Formula, Space group, Functional, Atomic volume [Å³ per atom]
CoAl2O4, Fd-3m, r2SCAN+U, 10